First-principles data

Q: What does HSE06 give for a nearest-neighbor S_O–Ca_Hf pair in m-hafnium oxide (charge +1, spin 1/2, on the O site with 3 Hf at a mean 2.08 Å, about C1 symmetry, nucleus: Ca with 6 O at 2.15 to 2.42 Å and 1 S at 2.68 Å, part of the defect, 2.68 Å from the atom with the most spin) (remark: this charge is never the stable one)?
A: The eQV_zz/h for ⁴³Ca is -3.35 MHz, the asymmetry parameter of the electric-field-gradient (EFG) tensor is 0.48, the site spin magnetisation (Voronoi-cell integration) is 0.020 electrons, the integrated p spin density inside the atomic PAW sphere is 0.001 electrons and the d-projected spin magnetization within the atom's PAW sphere is 0.009 electrons.